DFT results

compound  case  functional  remark  ΔE_r (each adsorbed species calculated separately) [eV]
the reaction Ti(N(CH3)2)2Cl2* + SiCl3* → Ti(N(CH3)2)2Cl* + SiCl4* on Si-terminated C49-TiSi2(021) (axes a < c < b)  -  RPBE//rev-vdW-DF2  this method puts whole depositions too far uphill  0.28
decomposition of surface-bound CH3OH to surface-bound CH3O and H on Ru(0001) with 2.0 coadsorbed CH2CHCHCH2 per nm²  1.02 nm² cell  RPBE//rev-vdW-DF2  not checked against measurements  -0.51